First-principles data

formula  symmetry  system  theory  result
Ag$_4$Co$_2$NbTa  P$\bar{4}$m2  -  GGA-PBEsol  lowest optical phonon at the zone centre (negative if imaginary) 77.84 cm⁻¹
WZnPb$_2$O$_6$  Fm$\bar{3}$m  -  CHGNet 0.3.0 (machine-learned potential)  lowest optical phonon at the zone centre (negative if imaginary) -165.4 cm⁻¹
Al$_4$Ag$_2$PtCo  P4mm  -  GGA-PBEsol  lowest optical phonon at the zone centre (negative if imaginary) 48.39 cm⁻¹
Ni$_3$PtLa$_2$  R$\bar{3}$m  -  HSE  lowest optical phonon at the zone centre (negative if imaginary) 66.74 cm⁻¹
C$_{10}$H$_{10}$Cl$_2$CdN$_6$O$_2$  P$\bar{1}$  pressurized to 3 GPa  PET-OMat-S+D3(BJ) (machine-learned potential)  lowest optical phonon at the zone centre (negative if imaginary) 34.16 cm⁻¹
BeMg2SSe2  Imm2  -  GGA-PBEsol  lowest optical phonon at the zone centre (negative if imaginary) 59.98 cm⁻¹; mean electronic relative permittivity 5.034; long-wavelength refractive index (mean over directions) 2.244
Pb$_3$BaS$_4$  Cmmm  -  GGA-PBEsol  lowest optical phonon at the zone centre (negative if imaginary) -53.66 cm⁻¹
Mo$_3$P$_2$  P4/mbm  -  PET-OMat-S (machine-learned potential)  lowest optical phonon at the zone centre (negative if imaginary) -83.33 cm⁻¹
Ni$_4$Pd$_3$Mn  I4/mmm  -  r²SCAN  lowest optical phonon at the zone centre (negative if imaginary) 109.6 cm⁻¹
Pt$_2$YGe$_2$  P4/nmm  -  r²SCAN  lowest optical phonon at the zone centre (negative if imaginary) 39.32 cm⁻¹
Ni$_4$Fe$_2$SeS$_3$  Cm  -  PET-OMat-S (machine-learned potential)  lowest optical phonon at the zone centre (negative if imaginary) -35.17 cm⁻¹
SnPbLi$_2$  F$\bar{4}$3m  -  r²SCAN  lowest optical phonon at the zone centre (negative if imaginary) 86.29 cm⁻¹
WNb$_2$Si$_3$C$_6$  P3m1  -  PET-OMat-S (machine-learned potential)  lowest optical phonon at the zone centre (negative if imaginary) 48.87 cm⁻¹
InNiPtMg  F$\bar{4}$3m  -  PET-OMat-S (machine-learned potential)  lowest optical phonon at the zone centre (negative if imaginary) 93.54 cm⁻¹
AlPd$_2$Si  P2$_1$/c  -  GGA-PBEsol  lowest optical phonon at the zone centre (negative if imaginary) 91.38 cm⁻¹
Co$_4$Ir$_2$MoNb  Cmmm  -  SevenNet-l3i5 (machine-learned potential)  lowest optical phonon at the zone centre (negative if imaginary) -52.80 cm⁻¹